gas-phase bond fission of NiHBr yielding NiBr + H / r2SCAN-D4//ωB97X-D3(BJ) (remark: not checked against measurements) / BDE(0 K) 2.65 eV
bond scission in a free RuH(PF₃) molecule to form RuH and PF₃ / r2SCAN-D4//ωB97X-D3(BJ) (remark: not checked against measurements) / BDE(0 K) 2.26 eV
the gas-phase dissociation ScCl3(NHMe2) → ScCl2(NHMe2) + Cl / ωB97M-V//ωB97X-D3(BJ) (remark: not checked against measurements) / BDE(0 K) 5.33 eV
bond scission in a free TaCl₃(NH₂) molecule to form TaCl₃ and NH₂ / r2SCAN-D4//ωB97X-D3(BJ) (remark: not checked against measurements; a ground state's spin is unsure) / BDE(0 K) 3.98 eV
the gas-phase dissociation Mg(NH2)(OtBu) → Mg(NH2) + OtBu / ωB97M-V//ωB97X-D3(BJ) (remark: not checked against measurements) / BDE(0 K) 4.24 eV
bond scission in a free Pt(OH)₂ molecule to form Pt(OH) and OH / ωB97M-V//ωB97X-D3(BJ) (remark: not checked against measurements; a ground state's spin is unsure) / BDE(0 K) 3.49 eV
the gas-phase dissociation ReI3 → ReI2 + I / r2SCAN-D4//ωB97X-D3(BJ) (remark: not checked against measurements) / BDE(0 K) 2.32 eV
gas-phase bond fission of TiOF₂ yielding TiF₂ + O / PBE0-D3(BJ)//ωB97X-D3(BJ) (remark: not checked against measurements) / BDE(0 K) 6.48 eV
gas-phase dissociation GeH(NMe2) → Ge(NMe2) + H / B2GP-PLYP-D3(BJ)//ωB97X-D3(BJ) (remark: not checked against measurements) / BDE(0 K) 2.87 eV
gas-phase bond fission of RuH₂(PF₃)₃ yielding RuH(PF₃)₃ + H / B2GP-PLYP-D3(BJ)//ωB97X-D3(BJ) (remark: not checked against measurements) / BDE(0 K) 3.06 eV
gas-phase bond fission of FeI₂(CO)₄ yielding FeI(CO)₄ + I / B2GP-PLYP-D3(BJ)//ωB97X-D3(BJ) (remark: not checked against measurements) / BDE(0 K) 1.04 eV
gas-phase bond fission of GaOI yielding GaO + I / CCSD(T)//ωB97X-D3(BJ) (remark: not checked against measurements) / BDE(0 K) 2.57 eV